Calculated properties

With MACE-MPA-0 (machine-learned potential), we obtain for Mn$_2$Fe$_4$Al$_3$In$_3$ [I4/mmm, No. 139] (remark: doubtful: the cell and its end members may not have kept one structure) a mixing enthalpy with respect to P4/mmm MnFe$_2$Al$_3$ and P4/mmm MnFe$_2$In$_3$ of 101.9 meV per atom.